Computed values

r²SCAN predicts that tetragonal HfCo2Cu [P4/mmm] has a density of states N(E) averaged over approximately EF ± 0.2 eV of 0.411 states/eV per atom, an average electron speed at the Fermi level of 3.134 10⁵ m/s, a spin polarization around the Fermi energy of -85.97 % and a maximum site-projected spin moment of 0.705 μB.

HSE gives tetragonal NiRh2Ga3 [P4/mmm] (keeping the IrRh2Ga3 lattice) a density of states N(E) averaged over approximately EF ± 0.2 eV of 0.365 states/eV per atom.

LDA predicts that trigonal Pd2Ga2Ge [P-3m1] has a density of states N(E) averaged over approximately EF ± 0.2 eV of 0.276 states/eV per atom.

HSEsol gives trigonal Pd4CuIn [P3m1] a density of states N(E) averaged over approximately EF ± 0.2 eV of 0.473 states/eV per atom and a spin polarization around the Fermi energy of -37.49 %.

optB88-vdW gives tetragonal YB2C2 [P4/mbm] a density of states N(E) averaged over approximately EF ± 0.2 eV of 0.182 states/eV per atom.

PBEsol+D3(BJ) gives hexagonal MgSn [P-6m2] a density of states N(E) averaged over approximately EF ± 0.2 eV of 0.441 states/eV per atom.

SCAN predicts that hexagonal Hf2AlO [P63/mmc] has a density of states N(E) averaged over approximately EF ± 0.2 eV of 0.486 states/eV per atom.

optB88-vdW predicts that orthorhombic Ag2Al [Cmcm] has a density of states N(E) averaged over approximately EF ± 0.2 eV of 0.278 states/eV per atom.

r²SCAN+SOC gives monoclinic PtAu3 [C2/m] ((001) plane strained biaxially by -2.4%) a density of states N(E) averaged over approximately EF ± 0.2 eV of 0.402 states/eV per atom and an average electron speed at the Fermi level of 7.502 10⁵ m/s.

rMS-RPBEl gives tetragonal Y2HfP3 [I4/mmm] a density of states N(E) averaged over approximately EF ± 0.2 eV of 0.237 states/eV per atom.

optB88-vdW predicts that tetragonal SnSe2 [I4/mmm] (remark: doubtful) has a density of states N(E) averaged over approximately EF ± 0.2 eV of 0.664 states/eV per atom.

rev-vdW-DF2 predicts that tetragonal Rb2PdF5 [P4/mmm] has a density of states N(E) averaged over approximately EF ± 0.2 eV of 0.069 states/eV per atom.

r²SCAN+rVV10 predicts that tetragonal CuNiSb [P4/nmm] (keeping the RhNiSb lattice) has a density of states N(E) averaged over approximately EF ± 0.2 eV of 0.634 states/eV per atom.

optB88-vdW predicts that orthorhombic NiB [Pnma] has a density of states N(E) averaged over approximately EF ± 0.2 eV of 0.400 states/eV per atom.

HSE gives orthorhombic Y2Fe2Ga [Immm] (keeping the Y2Ru2Ga lattice) a density of states N(E) averaged over approximately EF ± 0.2 eV of 0.437 states/eV per atom, a spin polarization around the Fermi energy of -41.63 % and a maximum site-projected spin moment of 2.903 μB.

BEEF-vdW gives hexagonal CoGe2Al6 [P-62m] a density of states N(E) averaged over approximately EF ± 0.2 eV of 0.232 states/eV per atom.

PBEsol+D3(BJ) gives tetragonal BaAgGa [P4/nmm] a density of states N(E) averaged over approximately EF ± 0.2 eV of 0.826 states/eV per atom.

GGA-PBEsol predicts that L12 Pt3Ag ([001] axis strained by +1.6%, remaining dimensions unchanged) (remark: doubtful) has a density of states N(E) averaged over approximately EF ± 0.2 eV of 0.936 states/eV per atom.

PBEsol+SOC gives tetragonal Sc3Pd2Mg [P4/mmm] (keeping the Sc3Pd2Zn lattice) (remark: doubtful: the average over energy may be far from the value at the Fermi level itself, and can even change the other way) a density of states N(E) averaged over approximately EF ± 0.2 eV of 0.707 states/eV per atom.

GGA-PBEsol predicts that rocksalt GaTe [Fm-3m] (ε_[111] = -2%, uniaxial) has a density of states N(E) averaged over approximately EF ± 0.2 eV of 0.389 states/eV per atom, an average electron speed at the Fermi level of 11.65 10⁵ m/s, a strain-induced change in total energy of 1.245 meV/atom and a uniaxial stress σ (positive in tension) of -0.925 GPa.

OFR2 gives B1 InAs a density of states N(E) averaged over approximately EF ± 0.2 eV of 0.561 states/eV per atom and an average electron speed at the Fermi level of 7.966 10⁵ m/s.

GGA-PBEsol predicts that tetragonal Ti4TaAg3 [P4/mmm] has a density of states N(E) averaged over approximately EF ± 0.2 eV of 1.181 states/eV per atom.

r²SCAN predicts that tetragonal PdAuAg [I4mm] has a density of states N(E) averaged over approximately EF ± 0.2 eV of 0.366 states/eV per atom, an average electron speed at the Fermi level of 8.471 10⁵ m/s, a ħω_p (directional average) of 7.093 eV, an ωp (basal plane) of 7.304 eV, an intraband plasma frequency ωp (E ∥ c) of 6.654 eV and a direction-averaged resistivity scaling figure of merit (ρ0λ) of 9.720 10⁻¹⁶ Ω m².

TM predicts that full-Heusler ScNi2In has a density of states N(E) averaged over approximately EF ± 0.2 eV of 0.614 states/eV per atom and an average electron speed at the Fermi level of 4.884 10⁵ m/s.